Q: What does LAK on r2SCAN geometries give for an O atom (bonded to 1 In and 3 Zn; 3.10 Å from the defect) at an O vacancy holding two H (charge 0; as two H on metals; the missing O was bonded to 2 In and 2 Zn; nearest metals Zn at 2.1 Å, In at 2.2 Å, Zn at 2.6 Å, In at 3.2 Å and Ga at 3.4 Å) in InGaZnO4 in a low-density amorphous state at 5.24 g/cm³ (remark: such values missed their lab check; a learned potential made the glass; includes a lasting rearrangement of the glass)?
A: The ¹⁷O quadrupolar coupling constant C_Q is 1.81 MHz.